Calculated properties

HSE06 on r²SCAN+rVV10 geometries gives B in place of Ga at the 180° domain wall on (11-20) in wurtzite GaN (the armchair inversion boundary, charge 0, one defect per 114 Å² of wall) (remark: not checked against measurements) a defect binding energy at the domain wall, where positive values favor binding of 0.277 eV and a magnitude of the defect energy difference between the two domains of 0.000 eV.
HSE06 on r²SCAN+rVV10 geometries gives Cd in place of Zn at the 180° domain wall on (21-30) in wurtzite ZnO (an IDB* with a kink every 2½ cells, whose step moves those kinks, charge 0, one defect per 89 Å² of wall) (remark: not checked against measurements) a defect binding energy at the domain wall, where positive values favor binding of 0.010 eV and a magnitude of the defect energy difference between the two domains of 0.001 eV.